At the r2SCAN level, Ni2Rh2Zn3 in C2/m shows a C11 of 275 GPa, a C12 of 160 GPa, a C13 of 120 GPa, a C22 of 252 GPa, a C23 of 148 GPa and a C33 of 280 GPa.

At the r2SCAN level, Y3Ni4Si4 in Immm shows a C11 of 161 GPa, a C12 of 80.0 GPa, a C13 of 100 GPa, a C22 of 223 GPa, a C23 of 104 GPa and a C33 of 221 GPa.

According to r²SCAN+rVV10, CsSbS6 in P21/c has a splitting of the top two valence bands of 0.00 eV.

At the r2SCAN level, AuInP2 in C2/m shows a R(450 nm) of 46 %, a R(550 nm) of 52 %, a R(633 nm) of 55 % and a R(650 nm) of 55 %.

At the r2SCAN level, TiNbAlC in P-3m1 shows an EFG tensor eigenvalue Vzz for Ti of 2.67 ×10²¹ V/m², a η of the EFG at Ti of 0.00, a Ti quadrupolar coupling constant CQ (absolute value) of 15.9 MHz, a highest nuclear quadrupole resonance frequency of titanium of 3.42 MHz, an EFG tensor eigenvalue Vzz for Nb of 3.40 ×10²¹ V/m² and a η of the EFG at Nb of 0.00.

At the r2SCAN level, Pd2GeSi in Pmc21 shows an average QTAIM charge of Pd of -0.48 e, an average QTAIM charge of Ge of 0.39 e and an average QTAIM charge of Si of 0.57 e.

According to r2SCAN, BaBi2Al4O12 in I4/m has an in-plane (ab) hole effective mass of 2.4 m_e and a c-axis hole mass mh,c of 3.1 m_e.

At the r2SCAN level, K2CdBe2S4 in C2/m shows an effective hole mass parallel to b of 0.32 m_e, a hole effective mass along the a axis of 5.2 m_e and an effective hole mass along the ab-plane normal of 12 m_e.

According to r2SCAN, Mn12P5 in I4/m has a μ_0M_s of 0.26 T and a P(EF) of -20 %.

According to r²SCAN+rVV10, Nd2Bi in I4/mmm (remark: 4f levels left out) has a DOS at the Fermi level (SOC included) of 0.80 per eV per atom.

According to r2SCAN, plumbic oxide (PbO2) in C2/m has a Bader volume averaged over Pb sites of 14.3 Å^3 and a Bader volume averaged over O sites of 14.9 Å^3.

At the r²SCAN+rVV10 level, C8H13CdCl2N5O4 in P-1 shows a hull distance of 163 meV atom⁻¹, a cohesive energy (E_coh) of 4.47 eV per atom and a ρ_calc of 2.15 g/cm³.